Task: estimate the r2SCAN+rVV10 result for the reaction Al-O + H2 → Al-H + H-O of one molecule with one Al-O bond in Al2O3 in non-crystalline form (single representative site, originally r(Al–O) = 1.79 Å, 5 O on the target Al, 3 Al on the leaving O, angles to the bond 121°/129°, molecule alongside prior to reaction) (remark: a learned potential made the glass).
Answer: distance of the departing oxygen atom from the attacked aluminum atom 1.81 angstrom, distance between the attacked Al and the attacking H of the molecule 2.73 angstrom, H···H distance (attacking atom of the molecule to transferred atom) 0.75 angstrom and d(O_leaving–H_transferred) 2.07 angstrom

Task: estimate the r2SCAN+rVV10 result for the reaction Al-O + H2O → Al-OH + H-O of one molecule with one Al-O bond in HfAl2O5 in non-crystalline form (at one 1.77 Å bond picked as typical, with the attacked Al bonded to 4 O, and the leaving O to 2 Al and 1 Hf at angles of 113° and 142° to the bond, in the product) (remark: a learned potential made the glass; other bonds change too; the attacked bond doesn't fully break).
Answer: distance of the departing oxygen atom from the attacked aluminum atom 1.88 angstrom, Al–O distance (attacked atom to the molecule's O) 1.93 angstrom, distance of the transferred hydrogen atom from the molecule's oxygen atom 3.51 angstrom and d(O_leaving–H_transferred) 1.00 angstrom

Task: estimate the r2SCAN+rVV10 result for the reaction Al-O + NH3 → Al-NH2 + H-O of one molecule with one Al-O bond in Zr2Al2O7 in non-crystalline form (at one 1.83 Å bond picked for a low transition state, with the attacked Al bonded to 5 O, and the leaving O to 2 Al and 1 Zr at angles of 111° and 127° to the bond, with the molecule beside it, before it reacts) (remark: a learned potential made the glass).
Answer: distance of the departing oxygen atom from the attacked aluminum atom 1.87 angstrom, Al–N distance (attacked atom to the molecule's N) 2.08 angstrom, distance of the transferred hydrogen atom from the molecule's nitrogen atom 1.02 angstrom and d(O_leaving–H_transferred) 3.54 angstrom